First-principles data

r²SCAN gives hafnium on top of indium arsenide (001) an interface energy E_int of -0.605 J/m². r²SCAN gives WSi2 on CdSe(000-1) an interface energy E_int of 1.88 J/m². r²SCAN predicts that silver on top of indium arsenide (110) has an interface energy E_int of 0.700 J/m². r²SCAN gives Lu on ZnSe(110) an interface energy E_int of -2.43 J/m². r²SCAN gives thallium on top of boron arsenide (001) an interface energy E_int of 0.611 J/m². r²SCAN predicts that Cu on Ga2AsSb(110) has an interface energy E_int of 0.963 J/m². r²SCAN predicts that sodium on top of beryllium telluride (110) has an interface energy E_int of -2.01 J/m². r²SCAN gives CoSi2 on GaP(001) an interface energy E_int of 1.20 J/m². r²SCAN gives Er3Si5 on InGaP2(001) an interface energy E_int of -0.158 J/m². r²SCAN predicts that titanium on top of cadmium telluride (110) has an interface energy E_int of -0.147 J/m². r²SCAN predicts that yttrium on top of beryllium telluride (001) has an interface energy E_int of -1.54 J/m². r²SCAN gives Sc5Si3 on top of silicon(110) an interface energy E_int of 0.718 J/m².